Computed values

| crystal | space group | method | B_0 [GPa] |
|---|---|---|---|
| V₂YLaO₈ | No. 119 | PBEsol | 125 |